{"formula": "Ru(PF₃)₅ on I/Ru(0001) at an I precoverage of 2.5 atoms/nm²", "case": "slab cell with a surface area of 1.59 nm²", "xc": "rev-vdW-DF2", "remark": "the layer has a lower arrangement that the search missed; the search may have missed a lower arrangement of the layer", "longest Ru-P bond length in the adsorbate [Å]": 2.26, "longest F-P bond length in the adsorbate [Å]": 1.59}